Computed values

Q: What does HSE06 give for (La2O3)0.338(SiO2)0.496(Al2O3)0.165 glass (remark: a learned potential made the glass)?
A: The theoretical gap with tail states is 5.49 eV.

Q: What does r2SCAN with HSE06's shift give for Ge50S30Si20 glass (remark: a learned potential made the glass)?
A: The refractive index at 1550 nm is 3.703.

Q: What does r2SCAN give for amorphous Fe62B15Co15C8 (remark: a learned potential made the glass)?
A: The density is 7.462 g/cm³, the mean coordination is 11.8, the mean bond length is 2.440 Å and the formation energy is 0.0898 eV/atom.

Task: estimate the r2SCAN+rVV10 result for Si0.57Al0.3Y0.13O1.087N0.466 glass (remark: a learned potential made the glass).
Answer: density 3.111 g/cm³, Young's modulus 129 GPa, mean coordination of the cations 4.36, mean bond length 1.840 Å and formation energy -2.52 eV/atom

Q: What does r2SCAN give for Fe51Co29Ta20 glass (at.%) (remark: a learned potential made the glass)?
A: The density is 10.62 g/cm³, the mean coordination is 12.7, the mean bond length is 2.639 Å and the formation energy is 0.0736 eV/atom.

Task: estimate the r2SCAN+rVV10 result for Si0.56B0.44O0.746N0.689 glass (remark: a learned potential made the glass).
Answer: density 2.395 g/cm³, Young's modulus 117 GPa, mean coordination of the cations 3.55, mean bond length 1.590 Å and formation energy -1.82 eV/atom

Q: What does r2SCAN give for (Al2O3)0.342(SiO2)0.658 glass (remark: a learned potential made the glass)?
A: The static dielectric constant is 6.16.

Task: estimate the r2SCAN+rVV10 result for (ZrO2)0.701(La2O3)0.195(Nb2O5)0.104 glass (remark: a learned potential made the glass).
Answer: density 5.604 g/cm³, Young's modulus 112 GPa, mean coordination of the cations 6.62, mean bond length 2.238 Å and formation energy -3.57 eV/atom

Q: What does r2SCAN with HSE06's shift give for amorphous Ge18Ga10S40Te32 (remark: a learned potential made the glass)?
A: The refractive index at 1550 nm is 2.938.

Q: What does r2SCAN with HSE06's shift give for Ge25Te30Se45 glass (at.%) (remark: a learned potential made the glass; this method failed a lab check: Tauc gap, between like materials)?
A: The theoretical Tauc gap is 1.20 eV.

Q: What does r2SCAN give for Si0.66Al0.34O0.915N0.61 glass (remark: a learned potential made the glass)?
A: The static dielectric constant is 7.16.

Task: estimate the r2SCAN with HSE06's shift result for Si0.78La0.22O1.47N0.28 glass (remark: a learned potential made the glass).
Answer: theoretical Tauc gap 5.50 eV and refractive index at 633 nm 1.710

Task: estimate the r2SCAN+D3 result for amorphous As24Ge11.5Sb11S53.5 (remark: a learned potential made the glass).
Answer: theoretical gap without tail states 1.90 eV

Q: What does r2SCAN with HSE06's shift give for amorphous As27Si8S48Se17 (remark: a learned potential made the glass)?
A: The refractive index at 1550 nm is 2.314.

Task: estimate the r2SCAN+rVV10 result for amorphous H45Si28C27 at 2.255 g/cm³ (remark: a learned potential made the glass).
Answer: Young's modulus 140 GPa, mean bond length 1.875 Å, formation energy -0.0205 eV/atom and pressure 7.1 GPa

Q: What does r2SCAN with HSE06's shift give for amorphous Sb45Ge16S39 (remark: a learned potential made the glass; this method failed a lab check: Tauc gap, between like materials)?
A: The theoretical Tauc gap is 0.496 eV.